We ran DFT (PBEsol) on Sc on the Mg site (ScMg) in Ca₂MgCu₄ (No. 140) (1 of 4 replaced) and found that its substitutional energy is -0.10 eV. When N on the O site (NO) (3-fold site) in CoSO₄ (cobalt sulphate) (No. 62) (1 of 32 replaced) is calculated with DFT (PBEsol) (remark: not the ground state), the substitutional energy is 3.09 eV. We ran PET-MAD-S 1.6 (machine-learned potential) on Ga on the Al site (GaAl) (site 2 of 7) in ordered In₀.₁₂₅Al₀.₈₇₅As (No. 160) (1 of 21 replaced) and found that its substitutional energy is 0.36 eV. We ran DFT (PBEsol) on O on the N site (ON) (next to 4 Sc and 2 Y) in YSc₆InN₈ (No. 12) (1 of 16 replaced) and found that its substitutional energy is -3.16 eV. When Sc substituting for Zr in ZrPtGa (P-62c) (1 in 12) is calculated with DFT (r2SCAN), the substitutional energy is -0.26 eV. When Ni substituting for Cu in UCuAs2 (P4/nmm) (1 in 8) is calculated with BEEF-vdW (remark: doubtful: it includes the strain energy of another functional's geometry), the substitutional energy is -0.58 eV. When Ti on the Ta site (TiTa) in TaRhNiZn (No. 119) (1 of 8 replaced) is calculated with DFT (PBEsol), the substitutional energy is -0.83 eV. When N on the O site (NO) (next to 4 Mg and 2 Zn) in ordered Mg₀.₅Zn₀.₅O (No. 10) (1 of 16 replaced) is calculated with DFT (PBEsol), the substitutional energy is 5.15 eV. We ran DFT (r2SCAN) on Li on the Mg site (LiMg) in CaMgLaAg (No. 99) (1 of 8 replaced) and found that its substitutional energy is 0.22 eV. We ran MACE-MPA-0 (machine-learned potential) on Bi on the Pb site (BiPb) in MgPbF₆ (No. 148) (1 of 4 replaced) and found that its substitutional energy is -0.73 eV. We ran r2SCAN+SOC on Cd on the Cu site (CdCu) (next to 6 Hf and 3 Zn) in HfCuZn (No. 157) (1 of 9 replaced) and found that its substitutional energy is 1.12 eV. We ran r2SCAN+rVV10 on Ge substituting for O (next to 4 La) in La2Zr2O7 (Fd-3m) (1 in 28) and found that its substitutional energy is 11.72 eV.